Calculated properties

crystal	space group	case	theory	remark	result
bare CoSi2(111), ending in a Si-Co-Si trilayer	-	ordered monolayer of the carboxylic acid C11H5F17O2 (R-COOH → RCOO* + ½ H2, R = 1H,1H,2H,2H-perfluorodecyl), 3.28 molecules per nm², 2 per cell	r2SCAN+rVV10 on rev-vdW-DF2 geometries	not checked against measurements	per-molecule reaction energy ΔEr (from the uncoated surface and gaseous reactant, ΔEr < 0 favorable) -2.05 eV; φ (uncoated substrate) 5.34 eV
cubic ordered Mg0.25Zn0.75Se	P-43m	iron replacing magnesium (FeMg), atomically ordered alloy	DFT-HSE06	this method missed its lab check	highest thermodynamically stable charge state 1 e; lowest stable defect charge state 0.00 e